First-principles data

beta-CoAl / DFT-PBE / mass per unit volume: 6.15 g/cm³ / ΔE vs. competing phases: -174 meV/atom / cohesive energy per atom: 4.82 eV per atom / total density of states (TDOS) at E<sub>F</sub>: 0.38 per eV per atom; vs experimental value: density = 6.07 g/cm³ (pycnometric)
Co<sub>4</sub>NiRh [P2<sub>1</sub>/m] / DFT-r2SCAN / maximum on-site magnetic moment: 2.05 μB / magnetization: 1.55 T / Fermi-level spin polarization magnitude: 62 % / energy of the lowest non-ferromagnetic order relative to the ferromagnetic state: 57 meV per magnetic atom